* surface-hydroxylated m-HfO2(-111) (2.3 OH_t and 2.3 OH_br per nm²), surface Hf atom (bonded to 7 O; 1.5 Å below the adsorbate-free surface's top heavy atom) beside the adsorbed product of the step O-H* + SiMe3(NMe2) → O-SiMe3* + HNMe2, adsorption density 0.76 nm⁻²: r2SCAN ΔSCF on r2SCAN+rVV10 geometries (remark: its lab check passed, but had no case like this; its calibration, in a metal, may not carry over; the product may have lower forms; less sure for a transition metal in a compound) EB(Hf 4f7/2) (adsorbate-free surface E_vac = 0, calibrated to one experimental line) 21.64 eV